Crystal & Case & Functional & Distance from N to Zn (the 4 nearest Zn) [Å] & Stretching force constant between N and Zn (the 4 nearest Zn) [eV/Å²] \\
\hline
zinc(II) oxide (ZnO) & nitrogen substitutional on oxygen, in the q = -1 charge state & r2SCAN & 1.91 & 10.8 \\